| Compound | Space group | Case | Theory | Result | observed |
|---|---|---|---|---|---|
| InAlTeS2 | Cm | - | r2SCAN+D3(BJ) | atomic volume 25.4 Å³/atom | - |
| LiNbO3-type MgTiO3 | R3c | (11-20) surface, 7.6 Å film | DFT (PBEsol) | calculated smallest valence-to-conduction band gap at the same k-point 3.119 eV | bulk MgTiO3 (geikielite, R-3): band gap 3.7 eV |
| zinc-blende CdSe | F-43m | - | DFT (PBEsol) | length of lattice vector a 6.089 Å | a = 6.04 Å (zincblende) |
| Fe3Si4(001) slab | C2/m | 4.4 Å thick film | PBEsol+DMFT | long-time d-shell moment in the paramagnet (maximum over sites) 0.888 μB; instantaneous d-shell moment (maximum over sites) 1.858 μB; quasiparticle mass enhancement 2.411 | - |